Simulation summary

Within r²SCAN+rVV10, N<sub>2</sub>S<sub>3</sub>Cl (Pbca) is found to have a crystallographic density D<sub>x</sub> of 2.34 g/cc, an energy relative to competing phases of 347 meV per atom and a cohesive energy (E<sub>coh</sub>) of 3.09 eV atom⁻¹.
RbK3Na2Al2H12 (P-4m2) was studied in r²SCAN, where its shear modulus G equals 24 GPa and its Young's modulus E equals 57 GPa.
Within r²SCAN+rVV10, AlCO<sub>4</sub> (P-1) (remark: the magnetic order is undecided) is found to have a maximum atomic magnetic moment μ<sub>max</sub> of 0.56 Bohr magnetons, a saturation magnetisation μ_0M_s of 0.09 T and an E(lowest non-FM order) − E(FM) of 0.0 meV per magnetic atom.
Within r²SCAN, the (01-12) facet of MnCo<sub>2</sub>Ga<sub>5</sub> (R-3m) is found to have a surface formation energy of 1.18 J/m^2.
Within r²SCAN, the (101) facet of K<sub>3</sub>BAs<sub>2</sub> (P4<sub>2</sub>/mnm) (remark: perhaps lowered by a distortion) is found to have a surface formation energy of 0.23 J/m^2.
Within HSE06, strontium carbonate (P6<sub>2</sub>) is found to have a calculated energy band gap of 5.50 eV.
Within HSE06, Ag4Hg3Sn2Se9 (P1) is found to have a calculated energy band gap of 1.00 eV.
Within r²SCAN, Y<sub>3</sub>Zr<sub>4</sub>Rh<sub>6</sub>B<sub>8</sub> (P6/mmm) is found to have an E<sub>form</sub> of -0.83 eV atom⁻¹.